formula  expt.  theory  remark  Schottky barrier Φn [eV]  Schottky barrier Φp [eV]
W(100) [Im-3m]/monoclinic Ta₂O₅(111)  W on Ta2O5 (amorphous): Schottky barrier for electrons 0.67 eV (film, effective barrier, bottom interface, CVD Ta2O5 on W, I-V temperature dependence)  r²SCAN+rVV10 with HSE06 band edges  this method failed a lab check: a barrier's change between two metals on one substrate  0.994  3.69
Immm V3B4(110) on Pm-3m BaSnO3(100), fit 2  -  r²SCAN+rVV10 with HSE06 band edges  this method failed a lab check: a barrier's change between two metals on one substrate  -0.487  3.07
cubic Ir₂P(110)/cubic ZnS(110)  -  r²SCAN+rVV10 with HSE06 band edges  this method failed a lab check: a barrier's change between two metals on one substrate  1.72  1.68
TiGe2 on CdSe(10-10)  -  r²SCAN with HSE06 band edges  this method failed a lab check: a barrier's change between two contacts on one III–V crystal; this method failed a lab check: a barrier's change between two nitrides or other such compounds on Si or Ge  -0.165  1.58
rhombohedral Sb(0001)/trigonal Te(10-10)  -  r²SCAN+rVV10 with HSE06 band edges  this method failed a lab check: a barrier's change between two metals on one substrate  0.0728  0.339
P63/mmc Ti3Al(10-10) on F-43m GaSb(110)  -  r²SCAN+rVV10 with HSE06 band edges  this method failed a lab check: a barrier's change between two metals on one substrate  0.459  0.155
monoclinic MoTe₂(001)/cubic ZrO₂(111)  -  r²SCAN+rVV10 with HSE06 band edges  this method failed a lab check: a barrier's change between two metals on one substrate  2.31  2.68
cubic PrCd(110)/cubic BAs(110)  -  r²SCAN+rVV10 with HSE06 band edges  this method failed a lab check: a barrier's change between two metals on one substrate; 4f levels left out  1.42  0.334